Computed values

Crystal; Symmetry; Case; Functional; Remark; M_tot(with vacancy) − M_tot(pristine) [Bohr magnetons]
Ca2Pd2Bi; Fdd2; neutral Ca vacancy; r2SCAN; -; 0.00
Sr3Ga3TaSi2O14; P321; neutral O vacancy; r2SCAN; -; 0.00
BaNpO₄; Pbcm; v_O⁰ defect; r2SCAN+U; -; 0.00
Cu₂ZnGeTe₃S; Cm; v_Cu⁰ defect; r2SCAN; -; 0.00
Ag2Ga2TeSe3; C2; neutral Ag vacancy; r2SCAN+rVV10; -; 0.00
CuAu6Zn2; P42/mnm; neutral Zn vacancy; r2SCAN; -; 0.00
CsLuCdTe₃; Cmcm; v_Cd⁰ defect; r2SCAN+rVV10; -; 0.00
Al₆C₃N₂; R3̄m; v_Al⁰ defect; r2SCAN; unsure; 0.00